With optB86b-vdW, we obtain for the (010) surface of RuNiCu (space group Imm2) (9.0 Å film) a theoretical band gap of 0.0 eV.